Simulation summary

With DFT-PBEsol, we obtain for Zn substituting for Ga in Fe4GaAl5 [P4/mmm] (1 in 4) a substitution energy E_sub of -0.17 eV. Calculations on a neutral v_Pb center in tetragonal CsPb2F5 [I4/mmm, No. 139] (32 atoms/cell) with DFT-PBEsol (remark: doubtful) yield a calculated widest DOS gap near the Fermi level EF of 2.097 eV. Calculations on triclinic ordered TaW0.5Mo0.5Se4 [P1, No. 1] with r²SCAN+rVV10 yield an a of 3.380 Å, a unit-cell parameter b of 5.869 Å and a cell parameter along the c axis of 13.38 Å. With DFT-r2SCAN, we obtain for a Pb_Al center in rhombohedral TiNb2Ru4Al [R-3m, No. 166] (1-in-4 replacement) a DOS near EF (about ±0.4 eV) of 0.703 states/eV per atom. With SevenNet-0 (machine-learned potential), we obtain for tetragonal NpOSe [P4/nmm, No. 129] a formation energy per atom of -2.20 eV atom⁻¹. Calculations on hexagonal TiCoSn(10-10) [P63/mmc, No. 194] (d_slab = 11.4 Å) with DFT-PBEsol yield a DOS near EF (about ±0.2 eV) of 1.140 states/eV per atom. Calculations on rhombohedral CrTi2ZrN4 [R3m, No. 160] with SevenNet-0 (machine-learned potential) yield a lowest zone-centre optic mode frequency (negative when imaginary) of 93.22 1/cm. Calculations on monoclinic Ag10Cu3Au [Pm, No. 6] with DFT-PBEsol yield a cell volume per atom of 15.6 Å^3/atom. With r²SCAN+D4, we obtain for pyrite-type LiO2(001) (d_slab = 9.6 Å) (remark: doubtful: the cells may be in different spin or electronic states, so their differences needn't come from the stated change) an E_surf of -0.10 J/m². Calculations on Ge substituting for Si (next to 5 Si, 1 V and 4 W) in VWSi4 [P4/mmm] (1 in 16) with DFT-r2SCAN yield a substitution energy E_sub of 0.73 eV. With DFT-r2SCAN, we obtain for a Cd_Bi center in tetragonal Pd9Al2Bi [P4/mmm, No. 123] (1-in-4 replacement) a substitution energy E_sub of -0.51 eV. Calculations on a P_Si center (next to 3 Ge and 1 Si) in monoclinic ordered Si0.5Ge0.5 [Cm, No. 8] (1-in-18 replacement) with DFT-PBEsol yield a substitution energy E_sub of 0.27 eV. Calculations on tetragonal MnN(110) [I4/m, No. 87] (d_slab = 10.5 Å) with MACE-MPA-0 (machine-learned potential) yield an E_surf of 0.44 J/m². Calculations on hexagonal LaNi2In(11-20) [P63/mmc, No. 194] (d_slab = 11.0 Å) with GAM yield a DOS near EF (about ±0.2 eV) of 0.771 states/eV per atom. Calculations on tetragonal ZrNi2Si2(100) [P4/nmm, No. 129] (d_slab = 3.8 Å) with DFT-r2SCAN yield a DOS near EF (about ±0.2 eV) of 0.584 states/eV per atom. With DFT-PBEsol, we obtain for PbFCl-type GdOCl(100) (d_slab = 3.9 Å) an E_surf of 0.46 J/m². With DFT-PBEsol, we obtain for a neutral F interstitial in NaGaGeO4 [I-4] (35-atom cell) a total spin moment ms of the cell of 1 μ_B and a max. atomic spin moment ms of 0.508 μ_B. With MACE-MPA-0 (machine-learned potential), we obtain for rhombohedral Co7Pt6 [R-3m, No. 166] a K0 of 239 GPa. Calculations on monoclinic Zr3Cr2N5(100) [C2/m, No. 12] (d_slab = 8.8 Å) with DFT-r2SCAN yield an E_surf of 1.82 J/m². Calculations on a neutral v_Co center in tetragonal Co2NiCuAl4 [P4/mmm, No. 123] (32 atoms/cell) with DFT-r2SCAN yield a DOS near EF (about ±0.4 eV) of 0.317 states/eV per atom, a spin polarization near the Fermi level of -4.99 %, a total spin moment ms of the cell of 6.966 μ_B and a max. atomic spin moment ms of 1.134 μ_B. Calculations on a neutral v_Se center (4-fold site) in tetragonal CsCu4Se3 [P4/mmm, No. 123] (32 atoms/cell) with DFT-HSE06 yield a DOS near EF (about ±0.4 eV) of 0.238 states/eV per atom. Calculations on orthorhombic InI2(001) [Pnna, No. 52] (d_slab = 11.0 Å) with DFT-r2SCAN yield an ionization energy of 6.30 eV. Calculations on a neutral v_Si center (6-fold site) in monoclinic Hf2ZrNi4Si4 [C2/m, No. 12] (33 atoms/cell) with r²SCAN-L (remark: doubtful: a label or description may not fit the structure that was computed) yield a DOS near EF (about ±0.4 eV) of 0.447 states/eV per atom. Calculations on the (110) surface of CsHSe [P21/m] (10.8 Å film) with DFT-HSE06 yield an E_surf of 0.07 J/m². Calculations on a Sb_Se center (5-fold site) in monoclinic ordered Rb0.5K0.5FeSe2 [C2, No. 5] (1-in-16 replacement) with mTASK yield a total spin moment ms of the cell of 1 μ_B and a max. atomic spin moment ms of 3.732 μ_B. With DFT-r2SCAN, we obtain for trigonal Mg2LaAs2 [P-3m1, No. 164] an a of 4.375 Å, a cell parameter along the c axis of 7.274 Å, a ρ_calc of 4.646 g/cm^3, a mean NN distance of 2.744 Å and a minimum interatomic distance of 2.640 Å. Calculations on the (11-20) surface of TlGeSbBr6 [P312] (7.1 Å film) with DFT-PBEsol yield an E_surf of 0.12 J/m². With PET-OMAD-S (machine-learned potential), we obtain for tetragonal PdCuIn4 [I422, No. 97] (remark: without LO-TO splitting) a highest phonon wavenumber at q = 0 (without LO–TO splitting) of 189 1/cm. Calculations on trigonal ordered AlP0.25As0.25Sb0.5(11-20) [P3m1, No. 156] (d_slab = 4.1 Å) with optB88-vdW yield an ionization energy of 5.54 eV. Calculations on a neutral Ga vacancy (site 1 of 4) in Ga2AlAs3 [P3m1] (36-atom cell) with DFT-r2SCAN (remark: doubtful: the moment doesn't fit the electron count, so bands are partly filled on this k-mesh) yield a total spin moment ms of the cell of 1.221 μ_B and a max. atomic spin moment ms of 0.160 μ_B. Calculations on trigonal Co2Ga2Ge(10-10) [P-3m1, No. 164] (d_slab = 6.8 Å) with DFT-PBEsol yield an electron work function of 4.59 eV. Calculations on monoclinic ordered CaLi4As1.5P0.5 [Pm, No. 6] with DFT-PBEsol (remark: doubtful) yield a CBM effective mass of 0.39 mₑ.